formula  symmetry  lab value  functional  remark  E$_{f}$ [eV/atom]
CuHg$_{4}$  I4/mmm  -  DFT-LDA  -  0.08
PtSi2  Cmce  -  PET-OMat-S (machine-learned potential)  -  -0.37
Mo2WB2  P4/mbm  -  DFT (PBEsol)  -  -0.40
SrTiP₂O₈  No. 147  -  DFT (PBEsol)  -  -2.77
Co$_{6}$TiHfSc$_{4}$  I4/mmm  -  DFT (PBEsol)  -  -0.38
Zn$_{4}$Ru$_{6}$SiGe  C2/m  -  hybrid DFT (HSE06)  -  -0.18
Ni$_{3}$Pt$_{3}$Ge$_{2}$Si  P$\bar{6}$2m  -  MACE-MPA-0 (machine-learned potential)  -  -0.46
Al$_{2}$Fe$_{3}$Ti  P4/mmm  -  hybrid DFT (HSE06)  doubtful  -0.02
NbInO$_{4}$  I$\bar{4}$m2  -  hybrid DFT (HSE06)  -  -2.32
In$_{2}$RbCsO$_{2}$  Cm  -  SOGGA  doubtful: it includes the strain energy of another functional's geometry  -1.06
ZnCrNb$_{2}$  P4/mmm  -  r²SCAN+rVV10  -  0.05
NiRuBaO$_{6}$  P312  -  DFT (r2SCAN)  -  -1.46
B7P2Bi3Sb2  R3m  -  GAM  -  0.68
ZnScAl$_{2}$  F$\bar{4}$3m  -  vdW-DF3-opt2  -  -0.17
GaNbF6  Fm-3m  -  PET-MAD-S 1.6 (machine-learned potential)  -  -2.90
Ti4O  Pm-3m  -  DFT (r2SCAN)  -  -1.20
CuLaSi$_{3}$  I4mm  -  DFT-LDA  doubtful: it includes the strain energy of another functional's geometry  -0.47
Hf$_{2}$Cl$_{4}$IBr$_{3}$  P1  -  rVV10  -  -1.80
SrCo3Ga2  P6/mmm  -  DFT (r2SCAN)  doubtful  -0.08
AgAu  Pmma  Ag0.5Au0.5 (alloy, Fm-3m): formation enthalpy -0.95 kcal/mol (solid solution)  DFT (r2SCAN)  -  -0.07
Pt2Cl5F3  Cm  -  DFT (r2SCAN)  -  -0.86
SnCdLi$_{2}$S$_{3}$Se  Cm  -  vdW-DF3-opt1  -  -0.92
AlAg$_{3}$  P6$_{3}$/mmc  -  MS0  -  -0.15
Ba$_{3}$NF$_{3}$  P2$_{1}$/m  -  DFT (PBEsol)  -  -2.67